DFT results

[at 0 K, r2SCAN+rVV10] CdSeO4 in Pmn21: largest clamped electro-optic coefficient = 1.80 pm/V, maximum clamped electro-optic figure of merit n³r = 10.9 pm/V, clamped n³r/ε in the optimal direction (ε parallel to the applied field) = 1.32 pm/V
[r²SCAN] Mg2Hg in Pnma: total solar absorptance of a smooth, flat surface = 21 %, LSPR quality factor −ε′/ε″ (λ = 555 nm) = 0.92, reflectance at 555 nm = 77 %, T_vis (daylight, 10 nm thick film) = 16 %, 555 nm reflectivity contrast between light polarizations = 1 points
[r²SCAN] Ba(N3)F in P63/mmc: net magnetic moment μ = 0.0 μB/atom
[r2SCAN+rVV10] NaGaTe2 in I4/mcm: net magnetic moment μ = 0.0 μB/atom
[r²SCAN] Pt2B in Pnnm: net magnetic moment μ = 0.0 μB/atom
[rev-vdW-DF2] Ba2Cd in I4/mmm: crystallographic density Dx = 4.79 g/cm3, signed distance to the hull of all other phases (positive above) = -6 meV per atom, DOS(EF) = 1.14 per eV per atom
[isotropic Eliashberg theory in r2SCAN] Ni2In3 in P-3m1: Tc (iso. Eliashberg, r2SCAN) = 0.0 K
[an optimally tuned hybrid (PBE-based, with a spin-orbit correction)] Ac2O2Te in I4/mmm: calculated Eg^dir − Eg (optimally tuned hybrid) = 0.07 eV
[r2SCAN+rVV10] Sb2SeI in P-3m1: calculated E_gap = 0.0 eV
[r²SCAN] La3Ni2Ge2P in R-3m (remark: the magnetic order is undecided): net magnetic moment μ = 0.1 μB/atom
[r2SCAN+D4] Si4OCl4 in Pm: average volume per atom = 24 Å3/atom
[r²SCAN] Cd(BH4)2 in P-4n2: net magnetic moment μ = 0.0 μB/atom